Simulation summary

At the HSE06 on r2SCAN geometries level, a Zn atom (bonded to 5 O; to 4 O without the defect; 3.85 Å from the defect) at an O vacancy holding two H (charge +2; as one H on metal and a hydroxyl; the missing O was bonded to 2 Ga and 1 Zn; nearest metals Ga at 1.8 Å, Zn at 1.9 Å, Ga at 2.0 Å, Ga at 3.2 Å and Ga at 3.4 Å) in amorphous In-Ga-Zn-O (In:Ga:Zn = 1:1:4) (remark: such values missed their lab check; a learned potential made the glass) shows a C_Q(⁶⁷Zn) of -19.1 MHz.
According to harmonic transition-state theory on rev-vdW-DF2, the dissociation of SiCl<sub>2</sub>OCH(CH<sub>2</sub>N(CH<sub>3</sub>)<sub>2</sub>)(CH<sub>3</sub>)* into SiClOCH(CH<sub>2</sub>N(CH<sub>3</sub>)<sub>2</sub>)(CH<sub>3</sub>)* and Cl* on Ni/Si-terminated NiSi(111) (remark: this method missed its lab check on barriers) has a log10(k<sub>f</sub>/s⁻¹) at 200 °C of 10.9, a log10(k<sub>f</sub>/s⁻¹) at 300 °C of 11.3, a log10(k<sub>f</sub>/s⁻¹) at 400 °C of 11.5 and a log10 of the reverse rate coefficient in s⁻¹ per surface site at 300 °C, for unit coverages of the reacting species of 6.1.
According to rev-vdW-DF2, a (201)-oriented surface of PdAl (space group P2<sub>1</sub>3) (outer planes as cut: Al/Al/Al/Pd at depths of 0.0/0.4/0.7/0.9 Å) (remark: not checked against measurements) has an E<sub>surf</sub> (at mid-range chemical potentials) of 1.78 J/m², an E<sub>surf</sub> (Al-poor limit) of 1.91 J/m² and an E<sub>surf</sub> (Al-rich limit) of 1.64 J/m².
At the r2SCAN+rVV10 level, perovskite CaTiO3 with 1 Sc for Ti and 1 Ta for Ti in 8 formula units (lowest arrangement found, stress-free, space group P1) (remark: not checked against measurements) shows an avg. bond distance for Ca of 2.456 Å, a length of the shortest bond to any calcium atom of 2.260 Å, an effective number of neighbours coordinating calcium of 7.4, a maximum displacement of calcium atoms from their ideal sites of 0.33 Å, an avg. bond distance for Ti of 1.955 Å and a length of the shortest bond to any titanium atom of 1.875 Å.
At the r2SCAN ΔSCF on r2SCAN+rVV10 geometries level, a surface Zn atom (bonded to 3 O, and to S of the adsorbate; 1.1 Å below the adsorbate-free surface's top heavy atom) beside reacted EtSH (split into C2H5S (on Zn) and H (on O)) on hydroxylated wurtzite ZnO(0001) (5.6 bridging OH/nm²) (surface concentration Γ = 0.92 nm⁻²) (remark: its lab check passed, but had no case like this; the slab has an unscreened polarization field; the slab's own field lowers the top's lines by roughly 0.2 eV against the substrate's; its calibration, in a metal, may not carry over; other products may be lower) shows an E<sub>B</sub>(Zn 2p3/2) (adsorbate-free surface E<sub>vac</sub> = 0, calibrated to one experimental line) of 1024.48 eV.
According to harmonic transition-state theory on RPBE//rev-vdW-DF2, the reaction Ni(CH2CHCH2)(Cp)* → Ni(cyclo[CCHCHCHCH])(CH2CHCH2)* + H* on Ni(111) (remark: the reactant is unbound in this method, so this means little) has a log10(k<sub>f</sub>/s⁻¹) at 200 °C of 9.5, a log10(k<sub>f</sub>/s⁻¹) at 300 °C of 10.1 and a log10(k<sub>f</sub>/s⁻¹) at 400 °C of 10.6.
At the r2SCAN-D4//rev-vdW-DF2 level, solid Ir(C6H8)(C5H4Me) (C6H8 has SMILES C1=CCCC=C1) (molecular crystal, space group P21/c, 4 formula units per primitive cell) (remark: the same calculation in rev-vdW-DF2 missed its lab check on differences between like compounds) shows an electronic energy change on sublimation (no vibrational terms) of 95.9 kJ/mol, a Δ<sub>sub</sub>H at 298 K of 90.2 kJ/mol and a static sublimation energy (D4 dispersion term only) of 62.0 kJ/mol.
According to r2SCAN, Li<sub>5</sub>Tl<sub>2</sub> (space group R-3m) has a hexagonal lattice constant a of 4.696 Å and a cell dimension c referred to hexagonal axes of 20.384 Å.
At the HSE06//r2SCAN+rVV10 level, the clean rutile SnO<sub>2</sub>(110) surface after O → 2 Cl exchange at 0.8 O sites per nm² (lateral cell area of 1.29 nm²) (remark: sensitive to the slab's thickness) shows a vacuum-referenced VBM of the slab's upper half of -8.54 eV and a conduction band edge of the slab's upper half on the absolute (vacuum) scale of -6.36 eV.
At the r2SCAN+rVV10 level, the reaction SiH3* + H* → SiH2* + H2(g) (elimination from an adsorbed fragment; the group's H leaves with the other site's H) at neighbouring atoms of two dimers in one row (Ge-SiH3 and Ge-H) on hydrogen-passivated (2×1) reconstruction of the germanium (001) surface, outside the reaction site (2.56 nm² slab cell) (remark: the path's product lies well above the lowest) shows a ΔE<sub>ZPE</sub> of the reaction, with the products at infinite separation of -0.15 eV.
According to r2SCAN + Landauer transport, O at the asymmetric 31° grain boundary (-5 -3 4)/(-3 2 1) in θ-CuAl2 (lowest-energy configuration from the search, coverage 1.81 nm⁻²) (remark: this method missed its lab check on pure metals' clean boundaries) has a RA_doped − RA_clean of 0.127 fΩ m², an area-normalized resistance of 1.13 fΩ m², a mean probability of electron backscattering into the (-5 -3 4) grain for incidence from that grain of 52.3 %, a mean probability of electron backscattering into the (-3 2 1) grain for incidence from that grain of 50.8 % and a Landauer G/A of 0.4584 ×10¹⁵ S/m².
According to r2SCAN+rVV10, the reaction CH3(g) + H* → CH4(g) (abstraction by a radical) at a surface N adatom on H-covered GaN(0001) surface with (2×2) periodicity and N adatoms (1.05 nm² slab cell) has a Bader charge of reacting N (TS) of -1.25 e, a Bader charge of reacting H (TS) of 0.27 e and a Bader charge of reacting C (TS) of -0.12 e.
At the r2SCAN level, S on As's site at the As core of the 30° Shockley partial in GaAs (space group F-43m) (Burgers vector 1/6⟨112⟩, line along ⟨110⟩, glide plane (111), core structure: glide set, with its core atoms paired along the line, one defect per 16.0 Å of line) (remark: this method missed its lab check in Si; includes the potential of a charged line, which depends on the cell) shows a defect–dislocation binding energy at E<sub>F</sub> = E<sub>V</sub> + 0.1 eV, positive for attraction of 0.16 eV and a defect–dislocation binding energy at E<sub>F</sub> = E<sub>V</sub> + 0.65 eV, positive for attraction of 1.26 eV.
According to PBEsol, α-PbO<sub>2</sub>-structured TiO<sub>2</sub> with 4 Al_Ti and 4 Sb_Ti substitutions in 8 formula units (lowest-energy configuration found, zero stress) (remark: the same calculation in r2SCAN+rVV10 missed its lab check; these methods wrongly put other TiO2 phases below rutile; the α-PbO2-type cell's phonons weren't tested) has an energy difference ΔE relative to the rutile structure of 13.1 meV per formula unit.
At the HSE06 level, an Al atom (bonded to 5 O at 1.79 to 1.94 Å; 2.3 Å from the defect's centre; 5.5 Å into the amorphous Al2O3 from the interface) at an O vacancy (charge 0; 4.2 Å into the amorphous Al2O3 from the interface) in a stack of bilayer of a-Al<sub>2</sub>O<sub>3</sub> on top of a-In<sub>3</sub>GaZn<sub>2</sub>O<sub>8</sub> (remark: one small model of the interface) shows a ground-state intrinsic atomic orbital (IAO) charge on the aluminum atom of 1.25 e.
At the RPBE//rev-vdW-DF2 level, dissociation of adsorbed CH<sub>2</sub>OH into CHOH* and H* on Al-terminated RuAl(100) (remark: not checked against measurements) shows a Δ<sub>r</sub>E for separately adsorbed species of 1.26 eV.